DFT results

r²SCAN predicts that an O atom (bonded to 1 In and 2 Ga; 2.25 Å from the defect) at interstitial H (charge +1; as a hydroxyl; nearest metals Ga at 2.4 Å, Ga at 2.5 Å, Zn at 2.7 Å, Ga at 3.0 Å and Ga at 3.1 Å) in amorphous InGaZnO4 (remark: such values missed their lab check; a learned potential made the glass) has a ¹⁷O quadrupolar coupling constant C_Q of 3.58 MHz and a η_Q of 0.26.